Computed values

crystal	case	functional	remark	result
wurtzite ZnO(10-10) fluorinated to 11.9 F/nm²	surface Zn atom (bonded to F and 2 O, and to Cl of the adsorbate; 1.0 Å below the adsorbate-free surface's top heavy atom) beside reacted BCl3 (split into BCl2 (on O) and Cl (on Zn)), coverage 0.75 × 10¹⁴ cm⁻²	r²SCAN ΔSCF on r²SCAN+rVV10 geometries	its lab check passed, but had no case like this; the surface is metastable, as it has a lower form; other products may be lower	binding energy offset of the zinc 2p3/2 photoemission peak from the substrate's own peak 0.87 eV; initial-state contribution to the Zn 2p3/2 core-level shift relative to the substrate peak 0.42 eV; relaxation contribution to the Zn 2p3/2 chemical shift with respect to the substrate peak 0.45 eV
clean p(2×2)-reconstructed Si0.5Ge0.5(100) surface with asymmetric dimers	Zn atom (in C2H5Zn; bonded to C, and to Ge of the surface) of reacted ZnEt2 (split into C2H5Zn (on Ge) and C2H5 (on Si)), coverage 0.82 × 10¹⁴ cm⁻²	HSE06 ΔSCF on r²SCAN+rVV10 geometries	not checked against measurements; one random arrangement of the alloy; other products may be lower	Zn 2p3/2 BE shift referenced to Zn bonded to 2 C in the free diethylzinc molecule -0.92 eV
bare amorphous Al2O3	Zn atom (bonded to 2 C, and to O and Al of the surface) of intact adsorbed ZnEt2, coverage 0.90 per nm²	r²SCAN ΔSCF on r²SCAN+rVV10 geometries	not checked against measurements; one small patch, and a learned potential made the glass; at best metastable, as a reacted form is lower; a bond of the surface opens	Zn 2p3/2 BE shift referenced to Zn bonded to 2 C in the free diethylzinc molecule -0.92 eV; initial-state part of the Zn 2p3/2 shift (relative to Zn bonded to 2 C in gaseous ZnEt2) -0.18 eV; final-state (screening) part of the Zn 2p3/2 shift (relative to Zn bonded to 2 C in gaseous ZnEt2) -0.74 eV
bare (10-10) β-Si3N4	Zn atom (in C2H5Zn; bonded to C, and to 2 N of the surface) of reacted ZnEt2 (split into C2H5Zn (on N) and C2H5 (on Si)), coverage 0.76 × 10¹⁴ cm⁻²	r²SCAN ΔSCF on r²SCAN+rVV10 geometries	not checked against measurements; other products may be lower	Zn 2p3/2 BE shift referenced to Zn bonded to 2 C in the free diethylzinc molecule -1.28 eV; initial-state part of the Zn 2p3/2 shift (relative to Zn bonded to 2 C in gaseous ZnEt2) -0.02 eV; final-state (screening) part of the Zn 2p3/2 shift (relative to Zn bonded to 2 C in gaseous ZnEt2) -1.26 eV
hydroxylated SnO2(110) surface of rutile carrying 4.7 terminal plus 4.7 bridging OH per nm²	Zn atom (in HOZn; bonded to O, and to 2 O of the surface) of the adsorbed product of the step O-ZnEt* + H2O → O-Zn(OH)* + C2H6 (earlier: ZnEt2 binds at O-H and loses Et as C2H6), coverage 0.78 × 10¹⁴ cm⁻²	PBEsol ΔSCF on r²SCAN+rVV10 geometries	not checked against measurements; the product may have lower forms	Zn 2p3/2 BE shift referenced to Zn bonded to 2 C in the free diethylzinc molecule -1.05 eV
OH-terminated m-ZrO2(-111) (4.5 bridging OH nm⁻²)	Zn atom (bonded to 2 C, and to 2 O of the surface) of intact adsorbed ZnEt2, coverage 0.75 × 10¹⁴ cm⁻²	PBEsol ΔSCF on r²SCAN+rVV10 geometries	not checked against measurements; a bond of the surface opens	Zn 2p3/2 BE shift referenced to Zn bonded to 2 C in the free diethylzinc molecule -2.79 eV
bare zinc-blende ZnS(110)	surface Zn atom (bonded to 3 S, and to O of the adsorbate; 0.3 Å below the adsorbate-free surface's top heavy atom) beside intact adsorbed MeOH, coverage 0.82 × 10¹⁴ cm⁻²	PBEsol ΔSCF on r²SCAN+rVV10 geometries	its lab check passed, but had no case like this	binding energy offset of the zinc 2p3/2 photoemission peak from the substrate's own peak -0.15 eV
(0001) face of ruthenium with 25% of its hcp hollows filled by oxygen in a 2×2 superstructure	Zn atom (bonded to 2 C, and to Ru of the surface) of intact adsorbed ZnMe2, coverage 0.99 × 10¹⁴ cm⁻²	r²SCAN ΔSCF on r²SCAN+rVV10 geometries	not checked against measurements; at best metastable, as a reacted form is lower	core-level Zn 2p3/2 binding-energy shift (relative to Zn bonded to 2 C in gaseous ZnMe2, after adding the adsorbate-free surface's work function) -2.15 eV; initial-state part of the Zn 2p3/2 shift (relative to Zn bonded to 2 C in gaseous ZnMe2, after adding the adsorbate-free surface's work function) 0.53 eV; final-state (screening) part of the Zn 2p3/2 shift (relative to Zn bonded to 2 C in gaseous ZnMe2, after adding the adsorbate-free surface's work function) -2.68 eV